Computed values

With r²SCAN, we obtain for the (42-63) twin-matrix interface in HCP ruthenium a d_min(Ru-Ru) of 2.33 angstrom.